compound & space group & theory & result \\
\hline
C4H8Cl2NpO3 & C2/c & r2SCAN+rVV10 & mean Bader basin volume (Np) 15.3 Å³; mean Bader basin volume (H) 6.4 Å³; mean Bader basin volume (C) 8.4 Å³; mean Bader basin volume (O) 14.9 Å³; mean Bader basin volume (Cl) 30.7 Å³ \\
Zr3Pd4P4 & Immm & r2SCAN meta-GGA & mean Bader basin volume (Zr) 13.8 Å³; mean Bader basin volume (Pd) 16.2 Å³; mean Bader basin volume (P) 17.4 Å³ \\
Ba2Pd5Sb & I4mm & r2SCAN meta-GGA & mean Bader basin volume (Ba) 26.9 Å³; mean Bader basin volume (Pd) 23.9 Å³; mean Bader basin volume (Sb) 26.2 Å³ \\
Mg2ZnSeS2 & Cmc2_1 & r2SCAN meta-GGA & mean Bader basin volume (Mg) 6.5 Å³; mean Bader basin volume (Zn) 13.9 Å³; mean Bader basin volume (Se) 37.2 Å³; mean Bader basin volume (S) 36.2 Å³ \\